Computed values

LDA predicts that Bi2Ga2AlSb5 in R3m has a V/N of 33 Å^3/atom.
r2SCAN gives TiW2NbC4 in Pmm2 a V/N of 10 Å^3/atom.